Calculated properties

compound, system, theory, remark, BE(Ru 3d5/2) relative to the Fermi edge with single-line experimental calibration [eV], Ru 3d5/2 chemical shift referenced to the substrate's own Ru 3d5/2 line [eV]
0.25 ML O(hcp)/Ru(0001)-(2×2), "surface Ru atom (bonded to H and 9 Ru; 1.2 Å below the adsorbate-free surface's top heavy atom; one of 2 alike) beside reacted GaEt3 (split into C4H10Ga (on Ru) and C2H5 (on Ru)), adsorption density 0.99 nm⁻²", RPBE ΔSCF on r²SCAN+rVV10 geometries, "its lab check passed, but had no case like this; other products may be lower", 279.59, -0.40